1. bare Ta(110), surface Ta atom (bonded to H and 10 Ta; level with the adsorbate-free surface's top heavy atom; one of 3 alike) beside reacted GeH4 (split into GeH (on Ta) and 3 × H (on Ta)), coverage 0.81 per nm²: PBEsol ΔSCF on r2SCAN+rVV10 geometries (remark: its lab check passed, but had no case like this; other products may be lower) binding energy of the Ta 4f7/2 photoemission line (zero at the Fermi level, calibrated using one measured line) 21.86 eV, Ta 4f7/2 chemical shift referenced to the substrate's own Ta 4f7/2 line 0.29 eV